{"compound": "atomic N adsorbed on bare tetragonal SrTiO3(001), TiO2-ended", "system": "coverage of 0.83 nm⁻²", "method": "r²SCAN+rVV10", "remark": "the real surface's reconstruction is left out; a bond of the surface opens", "closest bonding distance of adsorbate N to surface Sr [angstrom]": 2.91, "closest bonding distance of adsorbate N to surface Ti [angstrom]": 2.09, "closest bonding distance of adsorbate N to surface O [angstrom]": 1.30}